First-principles data

GaS/Ga₂Te₃ heterobilayer with polar α-In₂Se₃-type Ga₂Te₃, 2×2/√3×√3 supercell rotated by 30°, polar layer strained to match, change as the dipole flips from pointing away from GaS to pointing toward it
functional: HSE06-D3(BJ) on r2SCAN+rVV10 geometries
remark: not checked against measurements
change in energy: 0.74 meV/Å²
change in the electrostatic potential step (vacuum above minus below): 1.729 V

clean (110) face of SnO₂ in the tetragonal rutile structure, etch step PF3(g) → F (on 1 Sn) + PF2 (on 1 O and 1 Sn) (PF3 breaking its P-F bond), simulation cell of 1.29 nm²
functional: HSE06-D3(BJ)//r2SCAN+rVV10
remark: sensitive to the slab's thickness
theoretical gap of the thin slab with its surface states (before the step): 2.37 eV
highest occupied level of the slab (before the step, relative to vacuum): -8.66 eV
lowest unoccupied level of the slab (before the step, relative to vacuum): -6.29 eV
theoretical gap of the thin slab with its surface states (at the transition state): 1.94 eV
theoretical gap of the thin slab with its surface states (with the products adsorbed): 2.42 eV